DFT results

r2SCAN shifted to the HSE06 gap gives Er3CuSiS7 (P63) a refractive index at 589 nm (E ⊥ c) of 2.74 and an index of refraction along c at a wavelength of 589 nm of 2.65. r2SCAN predicts that Fe4Ir5Ga (P4/mmm) has a mean Bader basin volume V_Bader of Fe of 9.2 Å³, a mean Bader basin volume V_Bader of Ir of 17.7 Å³ and a mean Bader basin volume V_Bader of Ga of 9.6 Å³. r2SCAN gives AuSbAs2 (R3m) a nearest-neighbour Au–As distance of 2.71 Å, a shortest As–As bond length of 2.74 Å and a nearest-neighbour Au–Sb distance of 2.82 Å. r2SCAN gives Sc3BBi (Pm-3m) a nearest-neighbour Sc–B distance of 2.34 Å and a nearest-neighbour Sc–Bi distance of 3.31 Å. HSE06 predicts that RbK2Cu3P2 (R-3m) has a theoretical Eg^dir of 2.08 eV and a theoretical E_gap with SO coupling of 2.07 eV. r2SCAN+rVV10 gives C10H12CuN4O6S2 (P-1) a Js of 0.033 T. HSE06 predicts that Li5H4F (R-3m) has a theoretical VBM–CBM gap of 4.71 eV. r2SCAN shifted to the HSE06 gap predicts that Ba2Si2O5(OH)2·H2O (Fdd2) has a n(0) of 1.61, an electronic dielectric constant of 2.59, a n(589 nm) of 1.62, a birefringence in the long-wavelength limit of 0.006, a birefringence value (Δn) at λ = 589 nm of 0.006 and a Vd of 68. r2SCAN shifted to the HSE06 gap + spin-orbit coupling gives Rb3Bi2Cl9 (P321) a n(0) of 1.92, an electronic dielectric constant of 3.67, a n(589 nm) of 2.02, a birefringence in the long-wavelength limit of 0.002, a birefringence value (Δn) at λ = 589 nm of 0.006 and a Vd of 9.1. HSE06 gives Y3SbSe2 (P-3m1) a theoretical VBM–CBM gap of 0.00 eV. r2SCAN+rVV10 predicts that LaUSe4 (C2/m) has an in-plane me* of 6.0 m0, a DOS effective mass md* of the conduction band of 9.9 m0, a NC (300 K) of 7.8e+20 cm^-3, an energy distance to the next-lowest conduction band with the same spin orientation of 0.00 eV, a hole mass of 5.1 m0 and an in-plane mh* of 5.2 m0. r2SCAN predicts that La2PtCu (P21/m) has a Vzz at the Cu nucleus of 4.37 ×10²¹ V/m², a ηQ(Cu) of 0.08, an unsigned quadrupole coupling constant (QCC) of Cu of 23.2 MHz and a highest-frequency Cu NQR line of 11.6 MHz.